Calculated properties

We ran vdW-DF2 on a Ru-for-Mo substitution (Ru_Mo) in tetragonal La2 Mo1 O6 (I4_1/acd, tetragonal) (1 in 4) and found that its net spin magnetic moment per cell is 2.001 μB and its maximum local spin moment is 1.064 μB.